DFT (r2SCAN) run on monoclinic FePt3Al (C2/c) finished: E_f = -0.63 eV per atom
DFT (r2SCAN) run on MgMnTiS4 (Imma) finished: compression modulus = 74 GPa
DFT (r2SCAN) run on hexagonal La3Pd2PtIn3 (P-62m) finished: ρλ figure of merit along the worst transport axis = 25.7 ×10⁻¹⁶ Ω m²
r2SCAN+rVV10 run on triclinic BaAg2GeTe3S (P1) finished: single-crystal elastic constant C44 = 15.4 GPa, single-crystal elastic constant C55 = 15.2 GPa, single-crystal elastic constant C66 = 18.6 GPa, single-crystal elastic constant C14 = -2.4 GPa, single-crystal elastic constant C15 = 6.8 GPa, single-crystal elastic constant C16 = 0.6 GPa